DFT results

Compound, Space group, Case, Theory, Minimum optical phonon frequency ω_min at the Γ point (imaginary modes negative) [cm^-1], Average high-frequency dielectric constant, Orientation-averaged phonon thermal conductivity at 300 K [W/mK], κL perpendicular to c at 300 K [W/mK], c-axis κ_lat at 300 K [W/mK], Lattice thermal conductivity (κxx + κyy + κzz)/3 at 300 K with one isotope per element [W/mK]
MgTe, F-43m, -0.8% biaxial strain in the (001) plane, PBEsol, 239.2, 5.586, 10.52, 10.19, 11.19, 10.85